Calculated properties

According to r²SCAN, Zr3Mn3BAs2 (space group P-62m) has a largest local moment of 3.23 Bohr magnetons, a saturation magnetisation μ_0M_s of 0.69 T, an absolute value of the spin polarization at EF of 39 % and an energy change from FM to the most stable non-FM ordering of 40 meV per magnetic atom.